Simulation summary

r²SCAN run on Zn2CrN3 (Cmc21) finished: mean Bader basin volume (Zn) = 10.4 Å³, mean Bader basin volume (Cr) = 8.0 Å³, mean Bader basin volume (N) = 13.0 Å³
r2SCAN+rVV10 run on C10H14ClMnN5O5 (P-1) finished: nearest neighbours (Mn–O) = 2.13 Å
r2SCAN+U run on Li4Co3Mn(PO4)4 (Pm) finished: mean Bader charge (Li) = 0.91 e, mean Bader charge (Co) = 1.48 e, mean Bader charge (Mn) = 1.60 e, mean Bader charge (P) = 3.86 e, mean Bader charge (O) = -1.57 e
r²SCAN run on Nb6MoFe (I4/mmm) finished: volume = 16.9 Å³/atom
r2SCAN+rVV10 run on zinc telluride (ZnTe) (R-3m) finished: field gradient Vzz (Zn) = 1.28 ×10²¹ V/m², field gradient's asymmetry (Zn) = 0.00, quadrupole coupling size (Zn) = 3.76 MHz, highest NQR line (Zn) = 1.13 MHz, field gradient Vzz (Te) = 0.26 ×10²¹ V/m², field gradient's asymmetry (Te) = 0.00
r2SCAN+U+rVV10 run on FeH10C8O12 (P-1) finished: hole mass (at 11° from [10−1]) = 8.5 m_e
r²SCAN run on CaRh2Al (P4/mmm) finished: nearest neighbours (Rh–Al) = 2.60 Å, nearest neighbours (Ca–Rh) = 2.94 Å
r²SCAN run on AgAu4In (Cmmm) finished: colour CIELAB (L*) = 91, colour CIELAB (a*) = -3, colour CIELAB (b*) = 17, colour CIELAB (C*) = 17
r2SCAN+U+rVV10 run on Fe2PuCl8 (C2/m) finished: theoretical least direct gap = 0.54 eV, theoretical band gap with spin-orbit coupling = 0.61 eV
r2SCAN+rVV10 run on C20H8Br2O2 (P21/c) finished: hole mass (along a) = 2.2 m_e, hole mass (along b) = 8.2 m_e
r2SCAN+rVV10 run on SrGa2Br6 (R3) finished: theoretical band gap = 3.58 eV
r²SCAN run on Y6MgAl5 (Cmmm) finished: mean Bader charge (Y) = 1.31 e, mean Bader charge (Mg) = 0.86 e, mean Bader charge (Al) = -1.75 e
r²SCAN run on Cu4Au4Zn3 (Immm) finished: colour CIELAB (L*) = 90, colour CIELAB (a*) = 1, colour CIELAB (b*) = 20, colour CIELAB (C*) = 20
r²SCAN run on Sr2Pt4GeSb3 (P-4m2) finished: mean Bader basin volume (Sr) = 18.8 Å³, mean Bader basin volume (Pt) = 25.3 Å³, mean Bader basin volume (Ge) = 18.5 Å³, mean Bader basin volume (Sb) = 22.5 Å³
r²SCAN run on Zr2PdC (Cmcm) finished: mean Bader basin volume (Zr) = 13.7 Å³, mean Bader basin volume (Pd) = 22.1 Å³, mean Bader basin volume (C) = 14.6 Å³
r²SCAN run on ZnTi(BO3)2 (P21/c) finished: mean Bader charge (Zn) = 1.44 e, mean Bader charge (Ti) = 2.42 e, mean Bader charge (B) = 2.43 e, mean Bader charge (O) = -1.45 e
r2SCAN+U run on Cs2K3PuO6 (C2/m) finished: volume = 20.9 Å³/atom
r²SCAN run on Zr3Pd2In3 (P-62m) finished: electrons per atom (filled shells, Zr 4d) = 3.0, band centre from the Fermi level (filled shells, Zr 4d) = -2.26 eV, electrons per atom (filled shells, Pd 4d) = 9.1, band centre from the Fermi level (filled shells, Pd 4d) = -4.06 eV, electrons per atom (filled shells, In 5s) = 1.1, band centre from the Fermi level (filled shells, In 5s) = -6.00 eV
r²SCAN run on Ba2ScTeO6 (Fm-3m) finished: states at the Fermi level = 0.29 per eV per atom
r²SCAN run on Ti5Ru4Pd (P4/mmm) finished: absorption of a small sphere in water (400 to 700 nm) = 7.6 μm²/μm³, absorption of a small sphere in water (700 to 1350 nm) = 4.3 μm²/μm³
r²SCAN run on Y4GaAsS2 (P2/m) finished: interband ε2 (3 eV) = 7.8, interband ε2 (5 eV) = 6.8
r2SCAN+rVV10 run on AuBrF2 (C2/m) finished: nearest neighbours (Au–F) = 1.95 Å, nearest neighbours (Au–Br) = 2.42 Å
r2SCAN+rVV10 run on AgInSnSe4 (Imma) finished: elastic constant (C11) = 91.8 GPa, elastic constant (C12) = 36.0 GPa, elastic constant (C13) = 56.5 GPa, elastic constant (C22) = 97.9 GPa, elastic constant (C23) = 57.4 GPa, elastic constant (C33) = 73.0 GPa
r²SCAN run on Nb2Ni12P7 (P-6) finished: plasma frequency = 2.08 eV, rms Fermi velocity = 2.90 ×10⁵ m/s, resistivity times mean free path = 34.8 ×10⁻¹⁶ Ω m², lowest plasma frequency = 2.01 eV, highest plasma frequency = 2.12 eV, resistivity times mean free path along best axis = 33.3 ×10⁻¹⁶ Ω m²
r²SCAN run on YSc2Pd4In (R-3m) finished: interband ε2 (3 eV) = 6.6, interband ε2 (5 eV) = 13
r²SCAN run on Sc5Rh4Si6 (Immm) finished: permittivity at 633 nm (ε1) = 7.6, permittivity at 633 nm (ε2) = 14
r2SCAN+rVV10 run on CaLaNi2 (R3m) finished: bulk modulus = 38 GPa
r2SCAN+rVV10 run on PtPBr2 (Cm) finished: nearest neighbours (P–Br) = 2.19 Å, nearest neighbours (Pt–P) = 2.29 Å, nearest neighbours (Pt–Br) = 2.65 Å
r²SCAN run on BaNi2P2 (Fddd) finished: permittivity at 633 nm (ε1) = -4.0, permittivity at 633 nm (ε2) = 5.6
r²SCAN run on 211 MAX phase chromium aluminum carbide finished: electrons per atom (filled shells, Cr 3d) = 5.1, band centre from the Fermi level (filled shells, Cr 3d) = -2.60 eV, electrons per atom (filled shells, Al 3p) = 2.2, band centre from the Fermi level (filled shells, Al 3p) = -3.77 eV, electrons per atom (filled shells, C 2p) = 3.2, band centre from the Fermi level (filled shells, C 2p) = -4.96 eV
r²SCAN run on ordered Pd2Sb0.5P0.5 (Cmc21), 121Sb Mössbauer parameters finished: isomer shift against InSb (Sb) = 0.40 mm/s, quadrupole coupling (Sb) = 3.20 mm/s, field gradient Vzz (Sb) = -7.30 ×10²¹ V/m², field gradient's asymmetry (Sb) = 0.03
r²SCAN run on Sc4Ni7Ge6 (Im-3m) finished: plasma frequency = 2.25 eV, rms Fermi velocity = 2.02 ×10⁵ m/s, resistivity times mean free path = 21.6 ×10⁻¹⁶ Ω m²